| Compound | Symmetry | Theory | Remark | Static dielectric constant (at 0 K) |
|---|---|---|---|---|
| perovskite-type RbNbO3 | Amm2 | GGA-PBEsol | the same calculation in r2SCAN+rVV10 missed its lab check; the perovskite cell is probably only metastable; a very soft mode makes the permittivity uncertain along one axis; the soft mode is very sensitive to the pseudopotentials; the cell is polar, so this may be a frozen ferroelectric's response; one mode may be slightly unstable | 444.0 |